At the r2SCAN on HSE06 geometries level, a bismuth substitutional on tin in rutile tin(IV) oxide (charge 0, spin 1/2, about D2h symmetry, nucleus: Sn with 6 O at 2.04 to 2.08 Å, 3.78 Å from the atom with the most spin, mean of 4 alike) (remark: the isotropic part lacks core polarization) shows a ¹¹⁹Sn isotropic hyperfine parameter of -227 MHz and an A_dip(¹¹⁹Sn) (A∥ = A_iso + 2A_dip) of -2.88 MHz.